Simulation summary

According to r²SCAN+rVV10, the reaction O-H* + SbCl3 → O-SbCl2* + HCl (first ligand exchange) on α-cristobalite SiO2(101) with 4.9 single silanols per nm² (1.63 nm² cell) has a ZPE(TS) − ZPE(adsorbed state) of 0.01 eV, a zero-point vibrational energy (ZPVE) correction to the TS energy, relative to the separated reactants of 0.01 eV, a zero-point vibrational energy (ZPVE) correction to the adsorption energy of the reactant before it reacts of 0.01 eV and a zero-point vibrational contribution to the energy of reaction, from isolated reactants to isolated products of -0.12 eV.